Simulation summary

PET-OMat-S (machine-learned potential) predicts that tetragonal Rh4AuIn3 intermetallic in P4/mmm, No. 123 has a volume of 16.7 Å³ per atom.

PBEsol predicts that tetragonal MgCo2B2 (magnesium cobalt boride) in I4/mmm, No. 139 has a formation energy of -0.34 eV per atom.

rMGGAC gives hexagonal ordered Cs0.5Rb0.5LaO2 in P-6m2, No. 187 an onset of strong absorption (10 per μm) of 4.831 eV, a reflectance at 589 nm of 10.38 %, a refractive index at 589 nm of 1.950, an extinction coefficient at 589 nm of 0.000, a refractive index at 193 nm of 2.319 and an extinction coefficient at 193 nm of 0.735.

PET-OMat-S (machine-learned potential) gives tetragonal W2CoPt9 intermetallic in P4/mmm, No. 123 a volume of 15.3 Å³ per atom.